short-circuited W(110)/Pca2_1-Hf0.5Zr0.5O2(001)/W(110) heterostructure, monodomain layer 8 cation planes thick, ordered cation sublattice, abrupt junctions, bcc W strained to be commensurate with the layer, P measured from cubic fluorite, H-rich upper interface (1/2 extra per outermost cation), polarized away from it by PBEsol with a finer k-mesh on r2SCAN+rVV10 geometries (remark: not checked against measurements; includes any change in the interface's reconstruction) -> energy change from the stoichiometric interface (relative to H2 at 0 K, uncorrected) -0.49 eV per H added
HCOOH adsorbed on bare amorphous InGaZnO4, coverage 0.86 per nm², reacted: split into CHO2 (on In and Zn) and H (on O), 1 O-H bond opened by HSE06-D3//r2SCAN+rVV10 (remark: not checked against measurements; one small patch, and a learned potential made the glass; other products may be lower) -> reactive adsorption energy from the gas (negative if exothermic) -2.23 eV
an isolated pair of neutral Cd and Xe atoms, lowest electronic state found, spin-unrestricted by scalar-relativistic r2SCAN -> N↑ − N↓ at 0.35 Å separation 0.00, N↑ − N↓ at 0.4 Å separation 0.00, N↑ − N↓ at 0.45 Å separation 0.00, N↑ − N↓ at 0.5 Å separation 0.00, N↑ − N↓ at 0.7 Å separation 4, N↑ − N↓ at 0.8 Å separation 2
a-Al2O3 with a surface OH coverage of 7.2 per nm², reaction O-H* + WF6 → O-WF5* + HF at a full inhibitor layer of acetic acid (bound by AcOH + OH* → C2H3O2* + H2O; 5.4 per nm²), less one molecule per cell,, surface cell area 1.11 nm² by r2SCAN+rVV10 (remark: not checked against measurements; one patch of a glass that a learned potential made; the reference layer relaxed to a lower form; the slab has a lower form) -> transition-state level, with the zero of energy at the separated reactants 1.07 eV, barrier height measured from the adsorbed state 1.62 eV, transition-state destabilization by the inhibitor (positive if raised), inhibited minus uninhibited surface at their respective best sites 1.79 eV, reaction energy to the adsorbed products, relative to the separated reactants 0.54 eV, overall reaction energy, separated reactants to separated products 0.27 eV
Si(111), with one H on each top Si atom, loss peak (mostly the Si-H stretch of SiH bonded to three Si) in the infrared difference spectrum (after less before, reacting groups only, field normal to the surface, 20 cm-1 line width) of the step Si-H* + Hf(NEtMe)4 → Si-Hf(NEtMe)3* + HNEtMe, 1.2 nm² cell by r2SCAN+rVV10 (remark: not checked against measurements; this method's intensities are noisy on Si and Ge, and weak ones by twofold or more; the product may have lower forms) -> IR intensity loss per cell (equivalent single line of the same peak height) 77 km/mol
gaseous MnCl(CO)⁺, cation of: carbonylchloromanganese by ωB97M-V//ωB97X-D3(BJ) -> spin multiplicity of the lowest electronic state 6
gaseous BCl(OH2), name: aquachloroboron by ωB97M-V//ωB97X-D3(BJ) (remark: the ion is at best metastable) -> E(anion//anion) − E(anion//neutral) -0.20 eV
HfO2 (amorphous, 6.7 surface F per nm²), C atom (bonded to H, N and C; one of 2 alike) of intact adsorbed pyridine, coverage 0.84 × 10¹⁴ cm⁻² by r2SCAN ΔSCF on r2SCAN+rVV10 geometries (remark: its lab check passed, but had no case like this; one small patch, and a learned potential made the glass; the surface is metastable, as it has a lower form) -> C 1s BE (vs. E_vac of the adsorbate-free surface, one-point calibration to experiment) 291.61 eV
indium-doped tetragonal Hf0.5Zr0.5O2 (space group P42/nmc) with In on 12.5% of its cation sites and compensating vacancies on 3.12% of its O sites, fully relaxed Hf14Zr14In4O62 supercell, one special quasi-random structure by HSE06 (remark: not checked against measurements; the tetragonal cell is distorted, and is tetragonal only on average) -> theoretical bandgap (counting any defect levels) 4.90 eV
amorphous multicomponent oxide with In, Ga and Zn cations in a mole ratio of 5:1:3, In atom (neighbours O at 2.11, 2.14, 2.15, 2.17 and 2.18 Å; nearest metal Ga at 3.17 Å; 2.36 Å from the defect) at an O vacancy (charge +2; the missing O was bonded to 4 In; nearest metals In at 2.1 Å, In at 2.4 Å, In at 2.5 Å, In at 2.6 Å and Zn at 3.7 Å) by HSE06 ΔSCF on r2SCAN geometries (remark: not checked against measurements; a learned potential made the glass; without the cell's charged background, about 0.2 eV higher per unit of positive charge) -> core-electron binding energy shift ΔCEBE of In 3d from the In mean in the defect-free film 0.38 eV
polar orthorhombic (Pca21) Hf0.5Zr0.5O2 with Sr on 3.12% of the cation sites and compensating vacancies on 1.56% of the O sites, biaxially strained (+2%) (111) film, one Zr16Hf15SrO63 special quasi-random supercell, monodomain state, direction 1 the long axis and direction 3 the polar axis, with P measured from fluorite by LDA (remark: not checked against measurements) -> C11 337 GPa, C22 372 GPa, C33 370 GPa, C23 121 GPa, C13 109 GPa, C12 135 GPa
RuAl (space group Pm-3m), Ta on Ru's site at the antiphase boundary on (110), with a shift of 1/2[1-11], after sliding sideways from the ideal structure by r2SCAN -> d_min(Ta–X) at the site nearest the fault plane, X = any neighboring atom 2.643 Å, nearest-neighbor distance of Ta far from the fault 2.768 Å, relaxation volume Ω_rel in the bulk-like region distant from the fault 7.1 Å³